orthorhombic ZrMoTi2O8 (C222)
functional: HSE
maximum site-projected spin moment: 1.581 Bohr magnetons

orthorhombic MnFePtNi (Pmm2), under biaxial strain of -1.5% in the (001) plane
functional: MACE-MPA-0 (machine-learned potential)
volume: 13.0 Å³/atom

orthorhombic ZrTiSi4 (Pmmn), biaxially strained by +3% in the (010) plane, cell otherwise fixed
functional: r²SCAN
average nearest-neighbor distance ⟨dNN⟩: 2.565 angstrom
min. Si–1NN distance: 2.396 angstrom
d_max from Si to its first coordination shell: 2.887 angstrom

Ge2TeSe, 2D sheet, uniaxial Δa/a0 = -1%, with a the shortest lattice vector
functional: DFT-LDA
electron affinity: 3.79 eV

tetragonal Ba3RuCrO7 (I4mm)
functional: PBE+U
maximum site-projected spin moment: 2.800 Bohr magnetons

orthorhombic YAlO3 (yttrium orthoaluminate) (Imma)
functional: PBEsol+D3(BJ)-ATM
ΔEf: -3.48 eV/atom
observed: YAlO3 (perovskite, Pnma): formation enthalpy = -1813.4 kJ/mol (298 K)

orthorhombic W3NbGeSi7 (Imm2)
functional: GGA-PBE
density of states within about 0.4 eV of the Fermi energy: 0.239 states/eV per atom

orthorhombic Pt2NiAg2Cu7 (Pmmm)
functional: GGA-PBE
remark: doubtful
density of states within about 0.4 eV of the Fermi energy: 0.471 states/eV per atom

orthorhombic Ni3Sn2, under biaxial strain of -2% in the (001) plane
functional: PET-MAD-S 1.6 (machine-learned potential)
strain energy: 9.898 meV per atom
mean in-plane stress (negative in compression): -5.575 GPa

orthorhombic nickel monosilicide (Pnma)
functional: r²SCAN
density of states within about 0.2 eV of the Fermi energy: 0.260 states/eV per atom

InAl2P3 (Imm2)
functional: GGA-PBEsol
volume: 21.9 Å³/atom

hexagonal In2AlGaSe6 (P-6m2)
functional: GGA-PBEsol
volume: 24.3 Å³/atom